rVV10 run on fcc Xe (space group Fm-3m) finished: volume = 54.3 Å³ per atom
MS-B86bl run on SrAuO2 (space group C2/m) finished: volume = 16.4 Å³ per atom